Simulation summary

clean platinum (111) versus OH-terminated amorphous SiO2 (4.1 OH/nm²), initial uptake of Mo(CO)6 with no inhibitor, precursor at 10 Pa / transition-state theory on rev-vdW-DF2//r²SCAN+rVV10 (no better than guessing on published processes) (remark: this method missed its lab check on sticking probabilities; first steps on ideal surfaces, not a film's selectivity; one patch of a glass that a learned potential made; the slab has a lower form; this approach missed its lab check on selectivity; uptake on Pt(111) may be too high) / log10 of the uptake rate on Pt(111) over that on SiO2 (150 °C) 11.6 / log10 of the uptake rate on Pt(111) over that on SiO2 (250 °C) 10.3 / log10 of the uptake rate on Pt(111) over that on SiO2 (350 °C) 9.3
α-cristobalite SiO2(101) surface with 4.9 OCH3/nm², band of the Si-O stretch of O bonded to C and Si (mixed with the motion of the slab's own bonds; O-C stretch of CH3 bonded to O; 8 modes per cell), 1.6 nm² cell / r²SCAN+rVV10 (remark: such values missed their lab check in r2SCAN+rVV10; less sure, as it couples to atoms that were held) / harmonic wavenumber (intensity-weighted mean) 834 cm-1 / harmonic wavenumber with D in place of H 798 cm-1
cubic Au [No. 225], free-standing (100) slab, 3.1 nm thick,, 15 atomic layers / r²SCAN (remark: this method missed its lab check on elements' work functions) / work function 5.10 eV
the gas-phase reaction TaCl3(NMe2)2 → TaCl3(NMe2) + NMe2 / ωB97M-V//PBE0-D3(BJ) (remark: not checked against measurements) / bond dissociation enthalpy at 298 K 288.0 kJ/mol / Gibbs energy of reaction at 298 K and 1 bar 229 kJ/mol / Gibbs energy of reaction at 500 K and 1 bar 189 kJ/mol / Gibbs energy of reaction at 700 K and 1 bar 150 kJ/mol
the gas-phase dissociation CHFClI⁺ → CHFCl⁺ + I / ωB97M-V//ωB97X-D3(BJ) (remark: not checked against measurements) / dissociation energy at 0 K 0.49 eV
monoclinic ZrO2, F substitutional on O, charge 0, spin 1/2, on the O site with 3 Zr at a mean 2.09 Å, about C1 symmetry, nucleus: Zr with 6 O at 2.09 to 2.29 Å and 1 F at 2.22 Å, with the most spin / DD-PBE0 on HSE06 geometries (remark: hardly checked against measurements for such a metal; the orbital term is left out, and may be large; the isotropic part lacks core polarization) / axial ⁹¹Zr hyperfine coupling b (A∥ = a + 2b) -10.6 MHz
polar Pca2₁ Hf0.5Zr0.5O2 containing Gd on 6.25% of cation sites together with compensating O-site vacancies on 1.56% of O sites, clamped to the polar phase's (001) plane at +1% biaxial strain, in its own lowest orientation, one quasi-random Hf15Zr15Gd2O63 cell / LDA (remark: not checked against measurements) / energy relative to the polar Pca21 film -5.0 meV per formula unit
gas-phase reaction La(iBu)3 → LaH(iBu)2 + Me2C=CH2 / PBE0-D3(BJ) / magnitude of the transition state's imaginary frequency 342 cm-1 / C-H distance in the transition state (breaking bond) 2.063 Å / La-C distance in the transition state (breaking bond) 2.736 Å / La-H distance in the transition state (forming bond) 2.135 Å